Computed values

monoclinic CsRbGa₂S₄ (C2)
functional: PET-OMat-S (machine-learned potential)
ΔE_mix vs. C2/c CsGaS₂ and C2/c RbGaS₂: 3.716 meV per atom

orthorhombic Nb₂WCN₂ (010) surface (Amm2), thickness t = 7.3 Å
functional: PBEsol
mean nearest-neighbour (NN) spacing: 2.121 Å
separation of the film's two opposite outermost atomic planes: 5.821 Å
min. internuclear distance: 1.999 Å

zinc-blende gallium monophosphide (F-43m), Sb_P center, 1/27 substitution
functional: LDA
calculated widest gap in the density of states around EF: 1.339 eV
calculated ε(lowest unoccupied) − ε(highest occupied): 1.339 eV
experiment: undoped GaP (sphalerite, F-43m): band gap = 2.24 eV (298 K)

γ-lithium aluminium oxide, neutral V_O center, 32-atom host supercell
functional: PBEsol
calculated widest gap in the density of states around EF: 3.489 eV
calculated ε(lowest unoccupied) − ε(highest occupied): 3.489 eV